Simulation summary

When NaTcF5 (C2/c) is calculated with hybrid DFT (HSE06), the calculated smallest direct band-gap energy E_g,dir is 3.51 eV.
We ran hybrid DFT (HSE06) on Mg(OH)Cl (P63mc) and found that its calculated smallest direct band-gap energy E_g,dir is 5.94 eV and its calculated band gap including spin-orbit coupling is 5.90 eV.
We ran hybrid DFT (HSE06) on Ag2ZnSeBr2 (Cmc21) and found that its calculated smallest direct band-gap energy E_g,dir is 2.27 eV and its calculated band gap including spin-orbit coupling is 2.26 eV.
When La2MgNiO6 (R-3) is calculated with hybrid DFT (HSE06), the calculated smallest direct band-gap energy E_g,dir is 2.93 eV and the calculated band gap including spin-orbit coupling is 2.66 eV.
When C12H19Cl3O2 (P21) is calculated with hybrid DFT (HSE06), the calculated smallest direct band-gap energy E_g,dir is 6.00 eV and the calculated band gap including spin-orbit coupling is 5.98 eV.
When Ag2HgSnTe2S2 (Fmm2) is calculated with hybrid DFT (HSE06), the calculated smallest direct band-gap energy E_g,dir is 0.31 eV, the calculated band gap including spin-orbit coupling is 0.26 eV and the calculated min. direct gap (incl. SOC) is 0.26 eV.
We ran hybrid DFT (HSE06) on Sr2VO(PO4)2 (Cc) and found that its calculated smallest direct band-gap energy E_g,dir is 2.98 eV.
When Na2CoCl2F2 (C2/m) is calculated with r2SCAN+U, the calculated smallest direct band-gap energy E_g,dir is 3.60 eV.
We ran hybrid DFT (HSE06) on Cs3Na2VF9 (C2/m) and found that its calculated smallest direct band-gap energy E_g,dir is 3.37 eV.
We ran GW (G0W0 from r2SCAN) on PbSe (Cmcm) and found that its calculated smallest direct band-gap energy E_g,dir is 1.47 eV, its renormalisation factor Z at the valence-band maximum is 0.77, its quasiparticle renormalization factor Z at the CBM is 0.80, its calculated band gap including spin-orbit coupling is 0.99 eV and its calculated min. direct gap (incl. SOC) is 1.03 eV. Experimentally, PbSe (cubic, Fm-3m) has a band gap of 0.28 eV (298 K). Experimentally, PbSe (rocksalt, Fm-3m) has a smallest direct gap of 0.29 eV (300 K, direct).
When BaPb2Te3 (Immm) is calculated with r2SCAN+rVV10, the calculated smallest direct band-gap energy E_g,dir is 1.72 eV and the calculated band gap including spin-orbit coupling is 0.75 eV.
When LiTl2AsF6 (Fm-3m) is calculated with DFT (r2SCAN), the calculated smallest direct band-gap energy E_g,dir is 4.43 eV and the calculated band gap including spin-orbit coupling is 4.21 eV.
When C14H22O2 (P21) is calculated with hybrid DFT (HSE06), the calculated smallest direct band-gap energy E_g,dir is 5.51 eV and the calculated band gap including spin-orbit coupling is 5.50 eV.
When double perovskite Ba2ErRuO6 is calculated with hybrid DFT (HSE06) (remark: 4f levels left out), the calculated smallest direct band-gap energy E_g,dir is 2.35 eV.
We ran hybrid DFT (HSE06) on KMnCmWO6 (P21) and found that its calculated smallest direct band-gap energy E_g,dir is 3.39 eV and its calculated band gap including spin-orbit coupling is 3.02 eV.
When K2VTe3O12 (R-3m) is calculated with hybrid DFT (HSE06), the calculated smallest direct band-gap energy E_g,dir is 2.67 eV and the calculated band gap including spin-orbit coupling is 2.64 eV.
We ran hybrid DFT (HSE06) on Ga3AsTeSe2 (Cm) and found that its calculated smallest direct band-gap energy E_g,dir is 0.92 eV, its calculated band gap including spin-orbit coupling is 0.84 eV and its calculated min. direct gap (incl. SOC) is 0.84 eV.
When Rb5V2S6 (C2/c) is calculated with r2SCAN+rVV10, the calculated smallest direct band-gap energy E_g,dir is 0.56 eV.
When C8H7N3OS (P21/c) is calculated with hybrid DFT (HSE06), the calculated smallest direct band-gap energy E_g,dir is 3.29 eV and the calculated band gap including spin-orbit coupling is 2.82 eV.
When K2ZrS4 (Pbca) is calculated with hybrid DFT (HSE06), the calculated smallest direct band-gap energy E_g,dir is 2.82 eV and the calculated band gap including spin-orbit coupling is 2.81 eV.
We ran hybrid DFT (HSE06) on TlSrUBr6 (P-31c) and found that its calculated smallest direct band-gap energy E_g,dir is 3.02 eV.
When PbReO4Cl (C2/m) is calculated with hybrid DFT (HSE06), the calculated smallest direct band-gap energy E_g,dir is 4.07 eV, the calculated band gap including spin-orbit coupling is 3.80 eV and the calculated min. direct gap (incl. SOC) is 3.84 eV.
When C10H9FN2O4 (P-1) is calculated with hybrid DFT (HSE06), the calculated smallest direct band-gap energy E_g,dir is 3.34 eV and the calculated band gap including spin-orbit coupling is 3.34 eV.
We ran r2SCAN+rVV10 on Sb2S3 (R-3m) and found that its calculated smallest direct band-gap energy E_g,dir is 0.54 eV and its calculated band gap including spin-orbit coupling is 0.45 eV. Experiment gives Sb2S3 (Pnma) a smallest direct gap of 1.72 eV (single crystal, optical absorption) and a band gap of 1.7 eV (0 K).